Computed values

1. LaY4Al5 in P4/mmm, neutral Y vacancy (site 2 of 2), 40-atom cell: DFT-LDA density of states within about 0.4 eV of the Fermi level 0.592 states/eV per atom
2. tetragonal silver indium disulfide, cobalt substitutional on indium (CoIn), sublattice concentration 1/8: DFT (r2SCAN) largest spin moment on one atom 2.505 μB
3. C₂Ti₃Zn MAX phase: HISS density of states within about 0.4 eV of the Fermi level 0.265 states/eV per atom
4. wolframite-type InVO4 in P2/c, Re substituting for In, 1 in 4: DFT (PBEsol) net spin moment of the cell 3.969 μB, largest spin moment on one atom 0.931 μB
5. ScZrTe in P4/nmm, (001) surface, 7.9 Å film: hybrid DFT (HSE06) calculated band gap 0.00 eV
6. InAl7P6As2 in Cm, neutral In-on-Al antisite (site 2 of 7), 32-atom cell: hybrid DFT (HSE06) calculated widest gap near the Fermi level 2.117 eV, calculated gap between filled and empty levels 2.117 eV
7. Ge₂Pd₃Zr in Pmc2₁, No. 26, titanium substitutional on zirconium (TiZr), sublattice concentration 1/4: MS0 density of states within about 0.4 eV of the Fermi level 0.551 states/eV per atom
8. BiO₄Te in Cc, No. 9, neutral bismuth-on-tellurium antisite defect (BiTe) (6-fold site), 24-atom supercell, elemental reference states: mBEEF (remark: doubtful: it includes the strain energy of another functional's geometry) formation energy 2.87 eV
9. Fe₄ScTa in F4̄3m, No. 216, neutral iron-on-scandium antisite defect (FeSc), 24-atom supercell, elemental reference states: SOGGA (remark: doubtful: it includes the strain energy of another functional's geometry) formation energy 1.49 eV
10. C₅Nb₄V in C2/m, No. 12, silicon substitutional on carbon (Si(C)) (next to 4 Nb and 2 V), sublattice concentration 1/15: DFT (PBEsol) density of states within about 0.4 eV of the Fermi level 0.397 states/eV per atom
11. PdTa in P4/nmm, No. 129, (1 0 0) surface, t_film = 6.6 Å: hybrid DFT (HSE06) (remark: doubtful: it includes the strain energy of another functional's geometry) surface energy 2.75 J/m²
12. TaW2B4 in Immm: TM (remark: doubtful: it includes the strain energy of another functional's geometry) formation energy -0.57 eV per atom
13. Mn3Ga2Al2, (100) film, about 8 Å thick (on the ordered crystal's own axes): vdW-DF-cx magnetic moment 1.02 μB per atom
14. VMo3 in Immm, (010) surface, 4.4 Å film: r2SCAN+SOC density of states within about 0.2 eV of the Fermi level 1.279 states/eV per atom
15. Al₁₀MgO₁₆ in R3m, No. 160, neutral oxygen-site vacancy (VO) (site 4 of 8), 27-atom supercell, elemental reference states: DFT (r2SCAN) formation energy 7.22 eV
16. Mg₁₃Mn in C2/m, No. 12, (1 1 0) surface, t_film = 14.2 Å: DFT-LDA (remark: not the ground state; doubtful: it includes the strain energy of another functional's geometry) surface energy 0.86 J/m²